With DFT (PBEsol), we obtain for W (Pm-3n) (A15 structure, in tension along [100], other stresses relaxed) (remark: past the first instability in r2SCAN) a tensile stress (true) at 30% extension of 49.4 GPa, a tensile stress (true) at 32.5% extension of 49.4 GPa, a tensile stress (true) at 35% extension of 49.1 GPa, a tensile stress (true) at 37.5% extension of 48.6 GPa and a tensile stress (true) at 40% extension of 47.9 GPa.
Calculations on Ru (Fm3̄m, #225) (relaxed [100] tensile loading at a fixed hydrostatic pressure of −2 GPa, stress and strain measured from equilibrium at that pressure) with r2SCAN meta-GGA (remark: past the first instability in r2SCAN) yield a tensile stress (true) at 7.5% extension of 23.9 GPa, a tensile stress (true) at 10% extension of 30.7 GPa, a tensile stress (true) at 12.5% extension of 36.7 GPa, a tensile stress (true) at 15% extension of 41.6 GPa, a tensile stress (true) at 17.5% extension of 45.1 GPa and a tensile stress (true) at 20% extension of 47.1 GPa.
Calculations on a periodically ordered alloy containing 1 Li_Cu per 16 Cu lattice sites in Cu (Fm3̄m, #225) (neutral Cu₁₅Li cell with Im-3m symmetry, [110] tension, lateral contraction and shears free to relax) with r2SCAN meta-GGA yield a tensile stress (true) at 1% extension of 1.34 GPa, a tensile stress (true) at 2.5% extension of 2.95 GPa, a tensile stress (true) at 5% extension of 4.54 GPa, a tensile stress (true) at 6.2% extension of 4.95 GPa, a tensile stress (true) at 7.5% extension of 5.05 GPa and a tensile stress (true) at 8.1% extension of 5.01 GPa.